Simulation summary

crystal & symmetry & system & method & result \\
\hline
GaBr2 & C2/m & - & LDA (VWN) & hole mass (harmonic mean over directions) 0.945 m_e \\
monoclinic RbAg₂AuSe₂ & C2/m, #12 & - & r2SCAN+D3(BJ)-ATM & hole mass (harmonic mean over directions) 0.501 m_e \\
Bi4Se7S & Cm & - & r2SCAN+rVV10 & hole mass (harmonic mean over directions) 0.254 m_e \\
orthorhombic Ag₂InF₅ & Cmcm, #63 & - & DFT (PBEsol) & hole mass (harmonic mean over directions) 3.124 m_e \\
triclinic ordered CuZn₀.₅Cd₀.₅GaS₃ & P1, #1 & -1.2% equibiaxial strain in (001) & BEEF-vdW & hole mass (harmonic mean over directions) 0.460 m_e \\
orthorhombic CH₄N₂Te & P2₁2₁2, #18 & - & rVV10 & hole mass (harmonic mean over directions) 0.862 m_e \\
orthorhombic ordered Mg₀.₂Cd₀.₄Hg₀.₄Se & C222₁, #20 & - & DFT (r2SCAN) & hole mass (harmonic mean over directions) 0.197 m_e; energy relative to the I-4m2 order 2.239 meV/atom \\
monoclinic Sn₂BiScSe₂S₃ & Cm, #8 & +1.2% equibiaxial strain in (001) & OFR2 & hole mass (harmonic mean over directions) 0.387 m_e \\